Q: What does r²SCAN+rVV10 give for a surface Al atom (bonded to 3 O, and to F of the adsorbate; 0.4 Å above the adsorbate-free surface's top heavy atom) beside intact adsorbed BF3 on bare α-Al2O3 (0001) substrate (areal coverage of 0.73 per square nanometer) (remark: partly dissociated, with a bond stretched by over 18%)?
A: The shortest bond length Al-O is 1.69 Å, the longest bond length Al-O is 1.83 Å and the bond length Al-F (to the adsorbate) is 1.76 Å.

Q: What does rev-vdW-DF2 give for Ir(CH3NC(CH2)NCH3) adsorbed on Si-terminated IrSi(011) (axes b < a < c) (remark: this method missed its lab check)?
A: The formation energy (against Ir(s), CH4(g), NH3(g) and H2(g)) is 3.90 eV.

Q: What does r²SCAN+rVV10 + SOC give for substrate-free 1L 2H-MoS2 containing an intralayer Pt interstitial (remark: the same atoms are lower as another defect; such values missed their lab check)?
A: The transition level above valence band (0/-1) is 1.67 eV, the transition level below conduction band (0/-1) is 0.05 eV and the transition level relative to the vacuum level (0/-1) is -4.45 eV.

Q: What does PBEsol on r²SCAN geometries give for the model's only N atom bonded to five Ti and one Si in the electrode in a stack of TiN(001)/a-SiO2/TiN(001) stack with 1.7 extra O atoms per nm² (remark: atoms' shifts narrowly missed their lab check; one small model of the interface)?
A: The initial-state N 1s binding-energy shift (relative to the mean line inside the electrode) is -0.26 eV.